Calculated properties

With r2SCAN meta-GGA, we obtain for cleavage on the (111) plane of TiPt<sub>3</sub> [#221] (L12, cleavage-plane spacing 2.26 Å, symmetric Pt/Ti mixed termination) a decohesion energy without relaxation at a separation of 1.05 Å beyond the equilibrium interplanar spacing of 2.597 J m⁻², a decohesion energy without relaxation at a separation of 1.4 Å beyond the equilibrium interplanar spacing of 3.196 J m⁻², a decohesion energy without relaxation at a separation of 1.9 Å beyond the equilibrium interplanar spacing of 3.629 J m⁻², a decohesion energy without relaxation at a separation of 2.6 Å beyond the equilibrium interplanar spacing of 3.865 J m⁻², a decohesion energy without relaxation at a separation of 3.6 Å beyond the equilibrium interplanar spacing of 3.968 J m⁻² and an unrelaxed W<sub>sep</sub> at large separation of 3.998 J m⁻². Calculations on cleavage through a sheet of W on Ti sites in the (100) plane of TiN [#225] (W coverage 2.79 nm⁻², i.e. 1 per 4 surface primitive cells, neutral supercell, 2.12 Å interplanar spacing at the cut, both fracture faces terminated by Ti and N) with r2SCAN meta-GGA yield a decohesion energy without relaxation at a separation of 0.25 Å beyond the equilibrium interplanar spacing of 0.504 J m⁻², a decohesion energy without relaxation at a separation of 0.37 Å beyond the equilibrium interplanar spacing of 0.902 J m⁻², a decohesion energy without relaxation at a separation of 0.45 Å beyond the equilibrium interplanar spacing of 1.173 J m⁻², a decohesion energy without relaxation at a separation of 0.65 Å beyond the equilibrium interplanar spacing of 1.797 J m⁻², a decohesion energy without relaxation at a separation of 0.9 Å beyond the equilibrium interplanar spacing of 2.387 J m⁻² and a decohesion energy without relaxation at a separation of 1.4 Å beyond the equilibrium interplanar spacing of 3.010 J m⁻².